crystal, space group, system, functional, result
RuB, P-6m2, -, PBEsol, "smallest principal value of the phonon-limited resistivity tensor at 300 K with spin-orbit coupling (SOC) 4.75 uOhm cm; anisotropy of the resistivity tensor (largest/smallest eigenvalue) with spin-orbit effects 3.64; electrical resistivity due to phonon scattering at 77 K in the Ziman approximation, with spin-orbit interaction 0.41 uOhm cm; temperature coefficient of resistivity (TCR) due to electron-phonon scattering at 300 K, including spin-orbit interaction 0.443 % per K; Drude electron collision time at 300 K with spin-orbit effects included 22.6 fs; plasma frequency (PBEsol+SOC) 5.88 eV"
SnS, P2_13, "temperature: 300, bands: hse06, carriers: holes, doping: 19", phonons at Γ and the response to a field (r2SCAN+rVV10), static relative permittivity supplied to AMSET 20.0; effective polar optical phonon energy 31 meV
Mg2TiS4, Cmmm, -, "HSE06 with spin-orbit coupling where it matters, at 300 K", "m*_DOS,e (HSE06) 0.96 m₀"
Sc2IrZn, Fm-3m, -, r²SCAN, resistivity ρ at 300 K 17 uOhm cm